Simulation summary

formula & symmetry & system & experimental value & functional & remark & result \\
\hline
HfNiGe & F-43m & on the lattice of TiNiGe & - & PBEsol0 & - & magnetic moment 0.00 μB per atom \\
rock-salt NaCl & - & at 2 GPa & NaCl (NaCl structure, Fm-3m) at ambient pressure: band gap = 8.6 eV & HSE06@PBE & - & computed minimum direct band gap 6.781 eV \\
Ta2Si & I4/mcm & at 16 GPa & - & WC & - & density of states within about 0.2 eV of the Fermi energy 0.530 states/eV per atom \\
α-yttrium dicarbide & - & +1.5% shear strain between [001] and [100] & - & DFT (PBEsol) & without LO-TO splitting & highest phonon wavenumber at q = 0 (without LO–TO splitting) 1646 cm⁻¹ \\
periclase (magnesia) & - & +4.5% shear strain between [110] and [001] & unstrained MgO (periclase, Fm-3m): bulk modulus = 162.2 GPa (adiabatic, ultrasonic) & DFT (PBEsol) & - & compression modulus 158 GPa \\
zinc-blende boron phosphide & - & - & - & LDA (VWN) & - & hole effective mass (harmonic mean over directions) 0.281 m₀ \\
AlB$_{2}$N$_{2}$P & I-4m2 & +2.4% biaxial strain in the (001) plane & - & WC & - & hole effective mass (harmonic mean over directions) 0.405 m₀ \\
HfZrC2 & P-6m2 & - & - & MACE-MPA-0 (machine-learned potential) & - & cell volume per atom 14.7 A^3/atom \\
rock-salt titanium mononitride & Fm-3m & - & shear modulus = 210 GPa (polycrystal, 298 K), Young's modulus = 440 GPa, C11 = 625 GPa (cubic), C12 = 165 GPa (cubic) & DFT (PBE) & - & density of states within about 0.2 eV of the Fermi energy 0.425 states/eV per atom; average band velocity magnitude at E$_{F}$ 7.051 10⁵ m/s; G$_{VRH}$ 185.9 GPa; Young's modulus E in the Hill approximation 455.4 GPa; c$_{11}$ 576.5 GPa; c$_{12}$ 125.9 GPa \\
titanium(II) sulfide (TiS) & P4/nmm & - & - & r2SCAN meta-GGA & - & density of states within about 0.2 eV of the Fermi energy 0.783 states/eV per atom; average band velocity magnitude at E$_{F}$ 3.882 10⁵ m/s; direction-averaged ω$_{p}$ 5.414 eV; unscreened plasma energy in the basal plane 6.487 eV; ħω_p,c 1.938 eV; directionally averaged resistivity–mean free path product 8.564 10⁻¹⁶ Ω m² \\
InAl$_{2}$N$_{3}$ & P3m1 & +1.5% biaxial strain in the (0001) plane & - & DFT (PBEsol) & - & cell volume per atom 12.3 A^3/atom \\
L12 Ti3Al & Pm-3m & - & Ti0.75Al0.25 (alloy, α2): Debye temperature = 495 K (calorimetric, low-temperature calorimetry) & PET-OMAD-S (machine-learned potential) & - & polycrystalline shear wave velocity 3.194 km s⁻¹; θ$_{D}$ from the mean sound velocity 421.2 K \\